{"formula": "Ti2Ta2Ge3Si5", "sg": "C2", "case": "As(Si) (next to 4 Ge, 5 Si, 3 Ta and 2 Ti), 1/10 substitution", "xc": "PBEsol", "D(E) averaged from about 0.4 eV below to about 0.4 eV above E_F [states/eV per atom]": 0.357}
{"formula": "IrAl2O6", "sg": "P42/mnm", "case": "Hg(Al), 1/8 substitution", "xc": "OFR2", "D(E) averaged from about 0.4 eV below to about 0.4 eV above E_F [states/eV per atom]": 0.437}